| formula | symmetry | case | functional | remark | result |
|---|---|---|---|---|---|
| cubic Y2O3 | Ia-3, #206 | Ge–vacancy defect pair (GeY–VO), most stable geometry for each charge state | HSE | not checked against measurements | P_min (q = +3, E_F at VBM), lowest principal value of the elastic dipole tensor P_ij (P > 0 for expansion) -10.3 eV; second-largest principal value of the elastic dipole tensor P_ij at q = +3 with the Fermi level at the valence band edge (positive sign for expansion) -5.8 eV; maximum eigenvalue of the elastic dipole tensor P_ij for q = +3 and E_F = E_VBM (positive = expansive) -1.8 eV |
| β-PbF2 (111) surface | - | ligand transfer F* + SiHCl(CH3)2 → Cl* + SiHF(CH3)2, which hands Cl to a top Pb atom (originally bonded to 7 F), in-plane supercell area: 1.35 nm2 | ωB97M-V//r2SCAN+rVV10 | not checked against measurements | most strongly bound state energy found, relative to the isolated reactants -1.44 eV |
| CHCCHCHC adsorbed on Ir(100) | - | - | rev-vdW-DF2 | - | Bader charge on the adsorbate (net) -0.64 e; adsorption-induced work function change at a coverage of one adsorbate per 1.19 nm² -0.72 eV; highest harmonic wavenumber of the adsorbate 3078 cm-1 |
| short-circuited Pd(111)/wurtzite Zn0.67Mg0.33O(0001)/Pd(111) capacitor | - | single-domain ordered-alloy slab with 8 cation planes, minority cations forming zigzag chains, fcc palladium strained to fit the slab, atomically abrupt interfaces | LDA on r2SCAN+rVV10 geometries | the same calculation in r2SCAN+rVV10 missed its lab check; sensitive to spin; includes any change in the interface's bonding | Φ_n(P away from electrode) − Φ_n(P toward electrode) -0.19 eV |
| Ge_i in amorphous TiB2 | - | geometry-optimized from the largest cavities, site average | r²SCAN | a learned potential made the glass | Q_B(Ge), relaxed site -0.10 e; Bader volume of Ge at its equilibrium site 15.2 Å3; Ge magmom, relaxed site 0 μB; nearest-neighbor distance of Ge in the relaxed structure 2.06 angstrom |
| elementary step Al(C2H5)2Cl* + * → Al(C2H5)2* + Cl* on NiAl(100) with Al termination | - | - | r2SCAN+rVV10//rev-vdW-DF2 | the same calculation in rev-vdW-DF2 missed its lab check | activation barrier relative to the adsorbed reactant 0.17 eV; transition-state energy relative to the gas-phase reactant -2.10 eV |
| atomic C adsorbed on Si-terminated tetragonal WSi2(112) precovered with 4.8 F per nm² | - | 1.24 nm² cell | r2SCAN+rVV10//rev-vdW-DF2 | the same calculation in rev-vdW-DF2 missed its lab check on clean surfaces; the surface itself rearranges | formation energy referenced to gas-phase CH4 and H2 2.50 eV; change in adsorption energy relative to the clean surface (positive = weaker binding) 0.14 eV |
| h-BN | - | C substitutional on B (CB), net magnetization 1 μB (q = 0), 0 μB (q = -1) | r2SCAN + one-dimensional multiphonon theory with HSE06 coupling | such values missed their lab check badly, and real capture can be far faster | electron trapping cross-section at 300 K, direct multiphonon mechanism, trap charge 0 before capture 1e-16 cm² |